compound	symmetry	functional	crystallographic density D_x [g/cc]	energy relative to competing phases [meV atom⁻¹]	cohesive energy per atom [eV atom⁻¹]
Ga2KO4Tl	R-3	DFT-r2SCAN	6.00	10	4.30
U2PN5	Cmc21	DFT-r2SCAN	9.76	156	6.00